First-principles data

Zr3TiN (Pm-3m) | hybrid DFT (HSE06) | electronic DOS in a window of about ±0.2 eV centered on the Fermi energy: 0.762 states/eV per atom
Pd3Ni7 (C2/m) | DFT-PBEsol | lattice parameter a: 13.01 angstrom | unit-cell edge length b: 3.621 angstrom | c lattice constant: 5.100 angstrom | density: 10.31 g/cm3 | average distance from each atom to its closest neighbor: 2.508 angstrom | β (conventional cell): 101.8 deg
TaCu3 (Fm-3m) | hybrid DFT (HSE06) (remark: doubtful: it includes the strain energy of another functional's geometry) | E_form: 0.19 eV/atom
YCo2Ge2 (I4/mmm) | MS0 | electronic DOS in a window of about ±0.4 eV centered on the Fermi energy: 0.393 states/eV per atom